Calculated properties

## Pca2₁ Hf₀.₅Zr₀.₅O₂ with 3.12% Ca on cation sites, compensated by vacancies on 1.56% of O sites, on a (111) polar-phase template at -3% epitaxial strain, in its own energetically favored orientation, one Zr₁₆Hf₁₅CaO₆₃ quasirandom configuration
r²SCAN+rVV10 results
O effective coordination number: 3.4
average bond length of O: 2.117 Å

## antipolar orthorhombic (Pbca) Hf₀.₅Zr₀.₅O₂ with Al on 6.25% of cation sites, compensating vacancies on 1.56% and uncompensated vacancies on 3.12% of O sites, 0 GPa, Hf₁₅Zr₁₅Al₂O₆₁ quasirandom supercell, single configuration
r²SCAN+rVV10 results
O effective coordination number: 3.3
average bond length of O: 2.114 Å

## orthorhombic HfO₂ (Pbcn, nonpolar) with cation substitution levels of 12.5% Y and 6.25% Ge and a compensating O-site vacancy fraction of 3.12%, 0 GPa, Hf₂₆Y₄Ge₂O₆₂ quasirandom supercell, single configuration
r²SCAN+rVV10 results
O effective coordination number: 2.8
average bond length of O: 2.064 Å

## antipolar orthorhombic Pbca Hf₀.₅Zr₀.₅O₂ with a manganese cation fraction of 3.12% and a compensating oxygen-vacancy concentration of 1.56% of O sites, 0 GPa, Zr₁₆Hf₁₅MnO₆₃ quasirandom supercell, single configuration
r²SCAN+rVV10 results
O effective coordination number: 3.4
average bond length of O: 2.137 Å

## polar orthorhombic (Pca21) HfO2 with La on 3.12% of the cation sites and Nb on 3.12% of the cation sites, stress-free, one quasi-random Hf30LaNbO64 cell
r²SCAN+rVV10 results
O effective coordination number: 3.4
average bond length of O: 2.130 Å

## polar Pca2₁ phase of Hf₀.₅Zr₀.₅O₂ with 3.12 cat.% Al and F on 1.56% of anion sites, 0 GPa, Zr₁₆Hf₁₅AlO₆₃F quasirandom supercell, single configuration
r²SCAN+rVV10 results
O effective coordination number: 3.4
average bond length of O: 2.127 Å
F effective coordination number: 1.8
average bond length of F: 2.068 Å

## vacancy-compensated Fe-doped Hf₀.₅Zr₀.₅O₂ (monoclinic, P21/c) with 12.5% Fe on cation sites and 3.12% vacancies on O sites, 0 GPa, Hf₁₄Zr₁₄Fe₄O₆₂ quasirandom supercell, single configuration
r²SCAN+rVV10 results
O effective coordination number: 3.3
average bond length of O: 2.109 Å

## P21/c Hf₀.₅Zr₀.₅O₂ co-doped with 3.12% Ta on the cation sublattice and 1.56% N on the anion sublattice, 0 GPa, Zr₁₆Hf₁₅TaO₆₃N quasirandom supercell, single configuration
r²SCAN+rVV10 results
O effective coordination number: 3.4
average bond length of O: 2.133 Å
N effective coordination number: 3.8
average bond length of N: 2.121 Å

## polar orthorhombic (Pca21) Hf0.5Zr0.5O2 with Y on 6.25% of the cation sites and compensating vacancies on 1.56% of the O sites, clamped to the polar phase's (001) plane at 0% biaxial strain, in its own lowest orientation, one quasi-random Hf15Zr15Y2O63 cell
r²SCAN+rVV10 results
O effective coordination number: 3.4
average bond length of O: 2.140 Å

## vacancy-compensated Ti-doped rocksalt Zn₀.₆₇Mg₀.₃₃O (Ti on 2.08% and vacancies on 2.08% of all cation sites), 0 GPa, Zn₃₀Mg₁₆TiO₄₈ quasirandom supercell, single configuration
r²SCAN+rVV10 results
O effective coordination number: 5.8
average bond length of O: 2.110 Å

## layered hexagonal (flat-constrained) Al₀.₆₇Sc₀.₃₃N anion-doped with O on 12.5% of anion sites and charge-compensated by vacancies on 4.17% of cation sites, 0 GPa, Al₃₀Sc₁₆N₄₂O₆ quasirandom supercell, single configuration
r²SCAN+rVV10 results
O effective coordination number: 3.5
average bond length of O: 1.999 Å

## charge-compensated Sr-doped tetragonal Hf₀.₅Zr₀.₅O₂ (P42/nmc) with Sr on 3.12% of cation sites and vacancies on 1.56% of O sites, 0 GPa, Zr₁₆Hf₁₅SrO₆₃ quasirandom supercell, single configuration
r²SCAN+rVV10 results
remark: the tetragonal cell is distorted, and is tetragonal only on average
O effective coordination number: 3.3
average bond length of O: 2.141 Å

## antipolar orthorhombic Pbca Hf₀.₅Zr₀.₅O₂ with a bismuth cation fraction of 12.5% and a compensating oxygen-vacancy concentration of 3.12% of O sites, 0 GPa, Hf₁₄Zr₁₄Bi₄O₆₂ quasirandom supercell, single configuration
r²SCAN+rVV10 results
O effective coordination number: 3.3
average bond length of O: 2.147 Å

## zb-ZnO:Li,In with Li on 8.33% and In on 8.33% of cation sites, 0 GPa, Zn₄₀Li₄In₄O₄₈ quasirandom supercell, single configuration
r²SCAN+rVV10 results
O effective coordination number: 4.0
average bond length of O: 1.975 Å

## charge-compensated Er-doped tetragonal Hf₀.₅Zr₀.₅O₂ (P42/nmc) with Er on 18.8% of cation sites and vacancies on 4.69% of O sites, 0 GPa, Hf₁₃Zr₁₃Er₆O₆₁ quasirandom supercell, single configuration
r²SCAN+rVV10 results
remark: the tetragonal cell is distorted, and is tetragonal only on average; nearer to cubic than to tetragonal
O effective coordination number: 3.5
average bond length of O: 2.169 Å

## charge-compensated Sc-doped tetragonal Hf₀.₅Zr₀.₅O₂ (P42/nmc) with Sc on 6.25% of cation sites and vacancies on 1.56% of O sites, on a (111) polar-phase template at -2% epitaxial strain, in its own energetically favored orientation, one Hf₁₅Zr₁₅Sc₂O₆₃ quasirandom configuration
r²SCAN+rVV10 results
remark: the tetragonal cell is distorted, and is tetragonal only on average
O effective coordination number: 3.3
average bond length of O: 2.134 Å

## charge-compensated Tb-doped tetragonal Hf₀.₅Zr₀.₅O₂ (P42/nmc) with Tb on 12.5% of cation sites and vacancies on 3.12% of O sites, 0 GPa, Hf₁₄Zr₁₄Tb₄O₆₂ quasirandom supercell, single configuration
r²SCAN+rVV10 results
remark: the tetragonal cell is distorted, and is tetragonal only on average; nearer to cubic than to tetragonal
O effective coordination number: 3.5
average bond length of O: 2.168 Å

## P42/nmc-phase Hf₀.₅Zr₀.₅O₂ with 12.5% W cation substitution compensated by vacancies on 6.25% of the cation sites, 0 GPa, Zr₁₄Hf₁₂W₄O₆₄ quasirandom supercell, single configuration
r²SCAN+rVV10 results
remark: the tetragonal cell is distorted, and is tetragonal only on average
O effective coordination number: 2.9
average bond length of O: 2.084 Å

## nonpolar orthorhombic Pbcn polymorph of HfO₂ at cation fractions of 6.25% Gd and 6.25% Nb, 0 GPa, Hf₂₈Gd₂Nb₂O₆₄ quasirandom supercell, single configuration
r²SCAN+rVV10 results
O effective coordination number: 2.8
average bond length of O: 2.077 Å

## cerium-doped Hf₀.₅Zr₀.₅O₂, antipolar orthorhombic phase (Pbca), dopant concentration 6.25% of cation sites, on a (001) polar-phase template at -2% epitaxial strain, in its own energetically favored orientation, one Hf₁₅Zr₁₅Ce₂O₆₄ quasirandom configuration
r²SCAN+rVV10 results
O effective coordination number: 3.4
average bond length of O: 2.147 Å

## vacancy-compensated Mg-doped Hf₀.₅Zr₀.₅O₂ (monoclinic, P21/c) with 3.12% Mg on cation sites and 1.56% vacancies on O sites, on a (001) polar-phase template at 0% epitaxial strain, in its own energetically favored orientation, one Zr₁₆Hf₁₅MgO₆₃ quasirandom configuration
r²SCAN+rVV10 results
O effective coordination number: 3.4
average bond length of O: 2.129 Å

## Pca2₁ Hf₀.₇₅Zr₀.₂₅O₂ with 6.25% La on cation sites, compensated by vacancies on 1.56% of O sites, 0 GPa, Hf₂₃Zr₇La₂O₆₃ quasirandom supercell, single configuration
r²SCAN+rVV10 results
O effective coordination number: 3.3
average bond length of O: 2.137 Å

## HfO₂ in the antipolar Pbca structure, dual-substituted on the cation sublattice with 6.25% Sc and 6.25% Nb, 0 GPa, Hf₂₈Sc₂Nb₂O₆₄ quasirandom supercell, single configuration
r²SCAN+rVV10 results
O effective coordination number: 3.4
average bond length of O: 2.125 Å

## Pca21-phase ZrO₂ doped with 12.5% Y and 6.25% Ge (cation-site basis) and containing 3.12% compensating O vacancies (O-site basis), 0 GPa, Zr₂₆Y₄Ge₂O₆₂ quasirandom supercell, single configuration
r²SCAN+rVV10 results
remark: the polar phase is strongly distorted
O effective coordination number: 3.1
average bond length of O: 2.110 Å